First-principles data

At the r2SCAN level, the (100) surface plane of Al$_2$CV$_3$ (space group P4$_1$32) (top layer Al, then V) shows a workfunction of 4.27 eV.

At the r2SCAN level, the (100) surface plane of CaMg$_4$Sn$_2$ (space group P4$_2$/mnm) (top layer Ca, then Mg) shows a workfunction of 3.32 eV.

According to r2SCAN, the (11-20) surface plane of InPtSc (space group P-62m) (top layer 2 Sc, then In) has a workfunction of 3.78 eV.

At the r2SCAN level, the (100) surface plane of B$_2$Ir$_5$Sc$_2$V (space group P4/mbm) (top layer Sc, then Ir) shows a workfunction of 4.37 eV.